r2SCAN+rVV10 gives tetragonal Hg6Tl (P4/mmm, tetragonal) a density of 12.38 g/cm^3, a decomposition energy (negative if stable) of 43 meV atom⁻¹, an E_coh per atom of 0.96 eV per atom and a total density of states (TDOS) at EF of 0.26 per eV per atom.

r2SCAN meta-GGA predicts that PrIn2Bi (P4/mmm) has a density of 8.56 g/cm^3, a decomposition energy (negative if stable) of 63 meV atom⁻¹ and a total density of states (TDOS) at EF of 0.43 per eV per atom.

GW (G0W0 from r2SCAN) predicts that orthorhombic GaAsSe (Pnma, orthorhombic) (start: r²SCAN) has a calculated energy band gap of 1.93 eV.

HSE06 hybrid DFT gives orthorhombic Sr3PdSb2 (Pnma, orthorhombic) (carriers: electrons) a me* (HSE06, lightest direction) of 0.44 m_0, an effective mass m* of electrons along the axis of largest mass from the HSE06 hybrid functional of 1.77 m_0, an assured electron density-of-states effective mass (HSE06) of 1.08 m_0, an electron complexity factor (HSE06) of 2.2, an assured Nv*K* for electrons (HSE06) of 2.2 and a min[E_CB2(k) − E_CB1(k)] for k near the CBM (HSE06) of 0.00 eV.

the study of a defect (r2SCAN+rVV10, against HSE06's band edges) gives the Fe_i defect in orthorhombic BaGa2Sb2 (Pnma, orthorhombic) a formation energy of the defect with the Fermi level at mid-gap, under growth conditions that favour it of 1.70 eV and a midgap interstitial formation energy E_form relative to the elemental phase of 1.62 eV.

r2SCAN meta-GGA predicts that the P_i defect in triclinic Ni13Pt2 (P-1, triclinic) has a net cell magnetic moment change ΔM for one added P atom of -1.51 μB.

r2SCAN meta-GGA predicts that the (001) orthorhombic TaPt3 surface (Pmmn, orthorhombic) has an E_vac − EF of 5.24 eV.

r2SCAN+rVV10 gives monoclinic Zn(N3)2 (P2_1/c, monoclinic) a shear modulus of 12 GPa and a modulus of elasticity in tension of 33 GPa.

r2SCAN meta-GGA gives hexagonal MnFeGa (P6_3/mmc, hexagonal) a largest local moment of 3.49 μB, a saturation magnetization of 1.75 T, an absolute value of the spin polarization at EF of 70 % and an energy of the lowest non-ferromagnetic order relative to the ferromagnetic state of 29 meV per magnetic atom.

r2SCAN+rVV10 predicts that rhombohedral Y8CN3 (R-3m, rhombohedral) has a V/N of 21.4 Å3/atom.

r2SCAN meta-GGA predicts that orthorhombic Zr4BN2 (Cmcm, orthorhombic) has a surface energy of the most stable facet and termination of 2.07 J/m^2 and a work function Φ for the most stable facet and termination of 3.52 eV.

r2SCAN meta-GGA gives the (10-10) hexagonal Y7Rh3 surface (P6_3mc, hexagonal) (remark: on (10−10), next to Rh and Y) a r2SCAN energy of H2 fragments coadsorbed on neighboring sites of -1.52 eV.